{"formula": "TiSiC2", "sg": "R3m", "xc": "MACE-MPA-0 (machine-learned potential)", "remark": "doubtful: it includes the strain energy of another functional's geometry", "formation energy from the elements [eV per atom]": 0.35}
{"formula": "ordered Ba0.5Sr0.5HgSb", "sg": "P-3m1, trigonal", "xc": "SCAN", "density of states within about 0.2 eV of the Fermi energy [states/eV per atom]": 0.334}
{"formula": "CsRbPdGe2", "sg": "P-6m2, hexagonal", "xc": "DFT (r2SCAN)", "remark": "without LO-TO splitting", "highest Γ-point phonon frequency [cm^-1]": 386}
{"formula": "1T-HfS2", "xc": "DFT (LDA)", "direction-averaged hole mass mh (harmonic mean) [m_e]": 0.779}